Simulation summary

HfTiC₂ (#123) / PBE / V/N: 11.5 Å³/atom
NbMo3 (P4/mmm) / LDA / V/N: 15.5 Å³/atom